{"compound": "OH-terminated amorphous SiO₂ (4.1 OH nm⁻²)", "system": "C atom (in C8H20HfO4; bonded to 2 H, O and C; C-O 1.45 Å, C-C 1.51 Å) of reacted Hf(OEt)4 (split into C6H15HfO3 (on O) and C2H5O (on Si)), coverage 0.34 per nm²", "method": "HSE06 ΔSCF on r2SCAN+rVV10 geometries", "remark": "not checked against measurements; one small patch, and a learned potential made the glass; the surface is metastable, as it has a lower form; other products may be lower", "core-level C 1s binding-energy shift (relative to C bonded to 2 H, O and C in gaseous Hf(OEt)4) [eV]": 0.38}
{"compound": "bare (110) face of InP", "system": "C atom (bonded to O and 2 C) of intact adsorbed hexafluoroacetylacetone (enol), coverage 0.68 per nm²", "method": "PBEsol ΔSCF on r2SCAN+rVV10 geometries", "remark": "not checked against measurements", "C 1s binding energy shift relative to C bonded to O and 2 C in gas-phase Hhfac (heavy-atom neighbors at 1.23, 1.43 and 1.54 Å) [eV]": -3.33}